Simulation summary

With optB86b-vdW, we obtain for orthorhombic Ti3VSi8 [C222, orthorhombic] a DOS near EF (about ±0.4 eV) of 0.329 states/eV per atom. Calculations on cubic BaFeO3 (nonmagnetic calculation) with WC (remark: doubtful) yield a DOS near EF (about ±0.4 eV) of 1.268 states/eV per atom. With DFT (PBE), we obtain for cubic Co3N4 [F-43m, cubic] (in the Co3O4 lattice) (remark: doubtful) a DOS near EF (about ±0.4 eV) of 0.843 states/eV per atom. With DFT (PBEsol), we obtain for orthorhombic Ti2NbMoAl12 [Pmmm, orthorhombic] ((100) in-plane biaxial strain of -0.5%) a DOS near EF (about ±0.4 eV) of 0.304 states/eV per atom, an elastic strain energy of 0.698 meV per atom and an average in-plane normal stress (+ tensile, − compressive) of -1.281 GPa. With DFT (PBE), we obtain for GeSi5C5Sn [Cm] a DOS near EF (about ±0.4 eV) of 0.097 states/eV per atom. Calculations on tetragonal MnFeCo2Pt2Ni2 [P4/mmm, tetragonal] ((001) in-plane biaxial strain of +2.4%) with DFT (r2SCAN) yield a DOS near EF (about ±0.4 eV) of 0.687 states/eV per atom, an electron spin polarization in an energy window around EF of -52.02 % and a maximum atom-resolved spin moment of 3.716 Bohr magnetons. With DFT (PBE), we obtain for Ti3CN2 [P21/m] a DOS near EF (about ±0.4 eV) of 0.364 states/eV per atom. With DFT (PBEsol), we obtain for CoZnO2 [P3m1] (+1.2% biaxial strain in the (0001) plane) (remark: doubtful) a DOS near EF (about ±0.4 eV) of 0.531 states/eV per atom and an electron spin polarization in an energy window around EF of -80.34 %.